Q: What does HISS give for Co3 Pd1 (I4/mmm)?
A: The magnetization M is 1.49 μ_B/atom.

Q: What does HISS+SOC give for the (100) surface of NiBi4 (P4/nbm) (9.7 Å film) (remark: doubtful: it includes the strain energy of another functional's geometry)?
A: The γ_surf is 0.26 J m-2.

Task: estimate the HSE result for the (100) surface plane of Ga5 Ti2 (P4/mbm) (18.1 Å thin film).
Answer: DOS within ~0.2 eV of EF 0.502 states/eV per atom

Task: estimate the HISS result for a neutral tellurium vacancy in ordered Cu₂Te₀.₅Se₂.₅ (Pmmn) (supercell size: 40 atoms).
Answer: DOS within ~0.4 eV of EF 0.376 states/eV per atom

Task: estimate the r²SCAN result for the (010) surface plane of K2 Pb1 S1 Se1 (P2₁/m) (8.6 Å thin film).
Answer: electron affinity χ 1.46 eV

Task: estimate the r2SCAN+rVV10 result for Bi1 Sb2 Sc1 Se6 (Cm).
Answer: electron effective mass m* 0.34 m_0

Task: estimate the optB88-vdW result for neutral antisite niobium on the platinum sublattice (site 1 of 2) in Cu1 Nb5 Pt4 (P4/mmm) (40-site supercell, all Δμ = 0 relative to the elemental phases) (remark: doubtful: it includes the strain energy of another functional's geometry).
Answer: formation energy E_f 2.33 eV

Q: What does GGA-PBEsol give for tellurium on the arsenic site (site 2 of 2) in As1 B3 N2 (P3m1) (1/8 substitution) (remark: doubtful)?
A: The DOS within ~0.4 eV of EF is 0.205 states/eV per atom.

Task: estimate the GGA-PBEsol result for Fe4 Ni1 Pd3 (I4/mmm).
Answer: volume per atom 12.6 A^3/atom

Q: What does r2SCAN+D3(BJ) give for a freestanding sheet of alpha-Bi₂Te₃ (1L)?
A: The electron effective mass m* is 0.11 m_0.

Task: estimate the HSE result for Cu1 Ni1 Rh1 Zn1 (F-43m).
Answer: calculated bandgap energy 0.00 eV

Q: What does r2SCAN+D3(BJ)-ATM give for La1 Pd4 Sn2 (I4/mcm)?
A: The calculated bandgap energy is 0.00 eV.